Calculated properties

HSE06 with spin-orbit coupling predicts that BiTeAt (P-3m1) has a HSE06+SOC band gap of 0.15 eV, a signed inversion gap at the HSE06 level (positive if normal, negative if inverted) of -0.34 eV and a topologically nontrivial band gap calculated with HSE06 of 0.15 eV.
HSE06 with spin-orbit coupling gives Rb2TlSn3I9 (No. 123) a HSE06+SOC band gap of 0.06 eV, a signed inversion gap at the HSE06 level (positive if normal, negative if inverted) of 0.06 eV and a topologically nontrivial band gap calculated with HSE06 of 0.00 eV.